According to PET-OMat-S (machine-learned potential), CoNi₃Ge₂Si₂ (Pmm2) (ε_[010] = -1.2%, uniaxial) has a V/N of 12.3 A^3/atom.
According to HSE06@PBE, Mo4S5Se3 (P3m1) has a calculated band gap E_g of 0.97 eV.
At the r2SCANh level, Zn2PI (P3m1) shows a calculated band gap E_g of 1.79 eV.
At the DFT (PBE) level, WMoO₆ (Cmm2) (at a pressure of 6 GPa) shows a largest Mo–ligand distance in the first coordination shell of 1.790 Å and a volume strain ε_V of -4.034 %.
At the DFT (PBEsol) level, NbW2MoSi8 (Cmmm) (+3% biaxial strain in the (100) plane, other dimensions held) shows a calculated band gap E_g of 0.00 eV.
At the rev-vdW-DF2 level, ZnGeO₂ (Cmc2₁) (at a pressure of 3 GPa) shows an a-axis lattice constant of 4.261 Å, a cell length b of 4.683 Å, a unit-cell parameter c of 9.255 Å, a ρ of 6.114 g cm⁻³, an average distance from each atom to its closest neighbor of 1.908 Å and a minimum first-shell distance around Ge of 1.856 Å.
At the EAM (force field) level, WMoCo6 (P-6m2) (-1% biaxial strain in the (0001) plane) shows a V/N of 12.0 A^3/atom.
According to DFT (PBEsol), a free-standing 2D crystal of As₂Te₃ (biaxial in-plane strain ε = -0.8%) has an E_vac − E_VBM of 4.65 eV.